Computed values

Compound; System; Method; Remark; Result
clean (100) surface of TiN; "F atom (bonded to Ti of the surface; one of 3 alike) of reacted ClF3 (split into Cl (on Ti) and 3 × F (on Ti)), coverage = 0.86/nm2"; PBEsol ΔSCF on r2SCAN+rVV10 geometries; "not checked against measurements; other products may be lower"; F 1s binding energy shift relative to the average over inequivalent F atoms bonded to Cl in gas-phase ClF3, with the adsorbate-free surface's work function added -6.38 eV
one Bi atom on free-standing monolayer 1T-ZrS2 with one S vacancy in the upper face; where it lands from above, in a periodic sheet of 47 atoms; HSE06+rVV10 on r2SCAN+rVV10 geometries; -; "highest occupied level relative to vacuum on the atom side -5.71 eV; LUMO energy referenced to vacuum at the atom-bearing face -5.06 eV"
gas-phase reaction Ru(C2H5)Cp(CO)2 → Ru(C2H5)(CO)2 + Cp; -; a collision-limit estimate on r2SCAN-D4//PBE0-D3(BJ) with Lindemann falloff; not checked against measurements; log10 of the upper limit to the rate constant in s⁻¹ at 300 °C in 100 Pa of N2 -11.8
aqueous-phase oxidation of the Ge-H bond in the GeH(GeH3)2-H cluster model of Ge by the HO2⁻ anion; concerted oxidation with 6 additional explicit waters, etchant concentration 1 mol L⁻¹; LC-ωPBE-D3(BJ)/SMD//B3LYP-D4; this method missed its lab check; "Gibbs free energy of the reactant complex relative to the separated reactants at 25 °C 18.5 kJ/mol; transition-state free energy relative to infinitely separated reactants at 25 °C (Ge–O and H–O bonds form as Ge–H and O–O bonds break) 155.3 kJ/mol; relative Gibbs energy of the post-reaction complex (25 °C, separated reactants as zero) -333.1 kJ/mol"
surface reaction NH2(ads) → NH(ads) + H(ads) on the Mo/N-terminated (001) plane of β-Mo2N; -; optB88-vdW//rev-vdW-DF2; not checked against measurements; reaction energy relative to isolated adsorbed species, without coadsorbate interactions -0.21 eV
the reaction CHCHN* → CCHN* + H* on Al/Ni-terminated NiAl(110); -; optB88-vdW//rev-vdW-DF2; the same calculation in rev-vdW-DF2 missed its lab check; energy barrier for the surface reaction from the adsorbed initial state 1.05 eV
Si(111) covered by 1 ML Cl (one per top Si atom); "etch step Cl2(g) → Cl (held as an anion, near the surface but with no covalent bond to it) + Cl (on its neighbour Si and the site's own Si), with the surface's Si-Si (the named bond) parted (the first reaction of Cl2 near the Si-Si back bond of (*Si)2SiCl2; once the site has reacted with 1 Cl2), A = 1.15 nm² per surface cell"; transition-state theory on r2SCAN+rVV10; "this method missed its lab check on barriers; an adsorbed atom starts beneath the surface; another bond may react more easily; includes the strain of a crowded layer"; "log10 of the rate per empty site in s⁻¹ for gas-phase reactant at 1 Torr crossing the barrier at 25 °C -15.8; log10 of the rate per empty site in s⁻¹ for gas-phase reactant at 1 Torr crossing the barrier at 250 °C -7.9; log10 of the rate per empty site in s⁻¹ for gas-phase reactant at 1 Torr crossing the barrier at 600 °C -3.5; log10 of the kinetic constant in s⁻¹ for the adsorbed molecule passing over the barrier at 25 °C -9.2; log10 of the kinetic constant in s⁻¹ for the adsorbed molecule passing over the barrier at 250 °C -0.2"
reaction Cu(P(CH3)3)(acac)(g) + 34 Al(CH3)2Cl(g) → CuAl2(s) + 15 AlH(CH3)2(g) + 17 Al(CH3)Cl2(g) + P(CH3)3(g) + CH2CCHCCH(g) + 3/2 C2H2(g) + 2 CO(g) + 16 CH3(g); acac: acetylacetonate; optB88-vdW//rev-vdW-DF2; this method missed its lab check, putting depositions too far uphill; "reaction energy from total electronic energies 50.08 eV; Gibbs free energy change at 200 °C for gaseous reactants and products each at 1 bar 34.47 eV; Gibbs free energy change at 300 °C for gaseous reactants and products each at 1 bar 31.96 eV; Gibbs free energy change at 400 °C for gaseous reactants and products each at 1 bar 29.41 eV"